We ran phonons at Γ and the response to a field (r2SCAN) on Y4Al4O11 [P1] and found that its total (electronic + ionic) dielectric constant passed to AMSET is 18.8 and its effective polar phonon frequency in energy units is 74 meV.
When the (001) surface of Ti4GaC2 [Cmcm] is calculated with r2SCAN+rVV10, the surface energy per unit area is 2.41 J m⁻².